compound	method	remark	result
AgNbO3/KTa0.25Sb0.75O3 heterojunction, (001) orientation, at the in-plane lattice constant of SrTiO3	a dielectric-dependent hybrid + SOC	this method failed a lab check: barrier for electrons	conduction band offset of KTa0.25Sb0.75O3 with respect to AgNbO3 -0.038 eV
β-Al1.5Ga0.5O3/β-Al1.25In0.25Ga0.5O3 heterojunction, (001) orientation, at the in-plane lattice constant of β-Al1.25In0.25Ga0.5O3	a dielectric-dependent hybrid + SOC	-	conduction band offset of β-Al1.25In0.25Ga0.5O3 with respect to β-Al1.5Ga0.5O3 -0.621 eV; calculated bandgap of β-Al1.5Ga0.5O3 6.751 eV; calculated bandgap of β-Al1.25In0.25Ga0.5O3 5.997 eV